* H4MnPO5F (space group P-1), neutral O vacancy (site 2 of 5), 24-atom cell: rVV10 net spin magnetization integrated over the cell 10 μ_B, largest local spin magnetic moment μ$_{spin}$ 4.298 μ_B
* monoclinic Hf$_3$PtS$_8$ (space group C2/m), point defect Bi$_\text{S}$ (site 3 of 4), 1 out of 24: rVV10 (remark: doubtful: the k-mesh, or the interpolation on it, may be too coarse) net spin magnetization integrated over the cell 0.333 μ_B, largest local spin magnetic moment μ$_{spin}$ 0.083 μ_B
* B-type gadolinium sesquioxide, point defect Ta$_\text{Gd}$ (site 1 of 3), 1 out of 12: DFT (PBEsol) net spin magnetization integrated over the cell 75 μ_B, largest local spin magnetic moment μ$_{spin}$ 6.799 μ_B
* AgMnBr3 (space group C2/m), Hg substituting for Ag, 25% Hg: PBEsol+U net spin magnetization integrated over the cell 19.06 μ_B, largest local spin magnetic moment μ$_{spin}$ 4.597 μ_B
* tetragonal VMoO$_5$ (vanadyl molybdate) (space group P4/n), point defect In$_\text{V}$, 1 out of 4: r2SCAN+rVV10 net spin magnetization integrated over the cell 2 μ_B, largest local spin magnetic moment μ$_{spin}$ 0.641 μ_B
* hexagonal SrHOBr (space group P6$_3$mc), point defect Cl$_\text{O}$, 1 out of 8: DFT (PBEsol) net spin magnetization integrated over the cell 1 μ_B
* monoclinic Ti$_6$O$_{11}$Cl (space group Cm), dopants close together: DFT (PBEsol) (remark: doubtful) net spin magnetization integrated over the cell 0.229 μ_B, largest local spin magnetic moment μ$_{spin}$ 0.049 μ_B
* 2H delafossite copper aluminum dioxide, point defect Ru$_\text{Al}$, doped with 5.56% ruthenium: r2SCAN+rVV10 net spin magnetization integrated over the cell 1 μ_B, largest local spin magnetic moment μ$_{spin}$ 0.686 μ_B
* rhombohedral Mg$_2$CrCo$_3$S$_8$ (space group R$\bar{3}$m), point defect Cr$_\text{Co}^{0}$, supercell of 28 atoms: DFT (PBEsol) (remark: not the ground state) net spin magnetization integrated over the cell 9 μ_B, largest local spin magnetic moment μ$_{spin}$ 2.671 μ_B
* M'-yttrium orthotantalate (space group P2/c), point defect Na$_\text{Ta}$, doped with 25% sodium: BLYP net spin magnetization integrated over the cell 4 μ_B, largest local spin magnetic moment μ$_{spin}$ 0.626 μ_B
* orthorhombic SrHfO$_3$ (strontium hafnium oxide) (space group Cmcm), point defect Ag$_\text{Sr}$ (4-fold site), 1 out of 8: DFT (LDA) net spin magnetization integrated over the cell 1 μ_B, largest local spin magnetic moment μ$_{spin}$ 0.324 μ_B
* Rb2NaCrF6 (space group Fm-3m), Ba substituting for Rb, 1 in 6: HLE16 net spin magnetization integrated over the cell 10 μ_B, largest local spin magnetic moment μ$_{spin}$ 3.526 μ_B
* Zr3GeO8 (space group I-42m), Cu substituting for Ge, 1 in 4: DFT (r2SCAN) net spin magnetization integrated over the cell 3 μ_B, largest local spin magnetic moment μ$_{spin}$ 1.083 μ_B
* monoclinic HfSnPt$_2$Se$_8$ (space group P2/m), point defect Fe$_\text{Pt}$ (site 2 of 2), 1 out of 4: r2SCAN+rVV10 net spin magnetization integrated over the cell 2.074 μ_B, largest local spin magnetic moment μ$_{spin}$ 2.491 μ_B
* orthorhombic Gd$_3$SnO (space group C222), point defect In$_\text{Sn}$, 1 out of 6: hybrid DFT (HSE06) net spin magnetization integrated over the cell 0.111 μ_B, largest local spin magnetic moment μ$_{spin}$ 7.149 μ_B
* monoclinic Sc$_5$In$_2$GaN$_8$ (space group Cm), point defect V$_\text{In}^{0}$ (site 2 of 2), supercell of 32 atoms: DFT (LDA) (remark: doubtful: the moment doesn't fit the electron count, so bands are partly filled on this k-mesh) net spin magnetization integrated over the cell 1.628 μ_B, largest local spin magnetic moment μ$_{spin}$ 0.260 μ_B